Computed values

| compound | space group | case | method | remark | result |
|---|---|---|---|---|---|
| CrAlSe3 | Cmc21, #36 | two-dimensional structure, 2 layers thick | r2SCAN+rVV10 | - | mean nearest-neighbour distance 2.403 Å; vertical distance between the top and bottom atoms 16.81 Å; average layer-to-layer distance 9.694 Å |
| Ag3MnF7 (010) | Cm, #8 | slab thickness = 10.6 Å | PBEsol | - | mean nearest-neighbour distance 1.956 Å; film thickness (nucleus to nucleus) 9.880 Å; separation of the closest pair of atoms 1.788 Å |
| BaGaAl (100) | P4/nmm, #129 | slab thickness = 8.9 Å | r²SCAN | - | mean nearest-neighbour distance 2.917 Å; film thickness (nucleus to nucleus) 7.152 Å; separation of the closest pair of atoms 2.675 Å |
| Ti3VCo4 (110) | P4/mmm, #123 | slab thickness = 4.1 Å | r²SCAN | doubtful | mean nearest-neighbour distance 2.367 Å; film thickness (nucleus to nucleus) 2.197 Å; separation of the closest pair of atoms 2.309 Å |
| W4Mo3 (11-20) | R3m, #160 | slab thickness = 4.4 Å | r²SCAN | - | mean nearest-neighbour distance 2.581 Å; film thickness (nucleus to nucleus) 2.100 Å; separation of the closest pair of atoms 2.577 Å |
| FeSi2 | - | (110) film, about 8 Å thick, with Mn for the outermost Fe | PBEsol | doubtful | mean nearest-neighbour distance 2.349 Å; vertical distance between the top and bottom atoms 6.352 Å; separation between a replacement atom and the closest atom in the rest of the thin film 2.413 Å |
| Bi2InSbTe6 | - | (010) film, about 10 Å thick (on the ordered crystal's own axes), with Sc for the outermost Sb | PBEsol | - | mean nearest-neighbour distance 2.981 Å; vertical distance between the top and bottom atoms 6.362 Å; separation between a replacement atom and the closest atom in the rest of the thin film 2.806 Å |
| MnNi5 | Cmmm | (100) surface, 5.2 Å film | r²SCAN | - | mean nearest-neighbour distance 2.433 Å; film thickness (nucleus to nucleus) 3.673 Å; separation of the closest pair of atoms 2.363 Å |
| LiCaAs (001) | Pnma, #62 | slab thickness = 7.8 Å | HSE06 | - | mean nearest-neighbour distance 2.647 Å; film thickness (nucleus to nucleus) 6.632 Å; separation of the closest pair of atoms 2.488 Å |
| monoclinic zirconium oxide (001) | P21/c, #14 | slab thickness = 10.4 Å | PBEsol | - | mean nearest-neighbour distance 2.019 Å; film thickness (nucleus to nucleus) 9.969 Å; separation of the closest pair of atoms 1.966 Å |
| RhAu4 | - | (101) slab, film thickness ~10 Å, {531}-oriented with respect to the parent cubic axes, Ag in place of the outermost Au | PBEsol | - | mean nearest-neighbour distance 2.763 Å; vertical distance between the top and bottom atoms 9.399 Å; separation between a replacement atom and the closest atom in the rest of the thin film 2.757 Å |
| ScMnSi | - | (100) film, about 8 Å thick (on the ordered crystal's own axes), with Fe for the outermost Mn | PBEsol | - | mean nearest-neighbour distance 2.442 Å; vertical distance between the top and bottom atoms 5.579 Å; separation between a replacement atom and the closest atom in the rest of the thin film 2.325 Å |